First-principles data

* distrontium cuprate (Sr2CuO3) (Immm), silicon incorporated on the copper sublattice (Si_Cu), 1/5 substitution: optPBE-vdW (remark: doubtful: it includes the strain energy of another functional's geometry) substitution energy -2.6 eV
* Ag1 Zn1 Zr4 (P4/mmm), neutral zinc on the zirconium site (Zn_Zr) (13-fold site), 24-atom supercell, referenced to the pure elements: HSE06 (remark: doubtful: it includes the strain energy of another functional's geometry) defect formation energy 0.3 eV
* YbIn3 (Pm-3m), (111) surface, 13.2 Å film: r2SCAN (remark: doubtful) density of states within about 0.2 eV of the Fermi level 1.158 states/eV per atom
* Mn1 Na1 O6 Si2 (C2/c), tin incorporated on the manganese sublattice (Sn_Mn), 1/4 substitution: PBEsol (remark: doubtful: the cell isn't fully relaxed) net spin moment of the cell 13 μB, largest spin moment on one atom 3.845 μB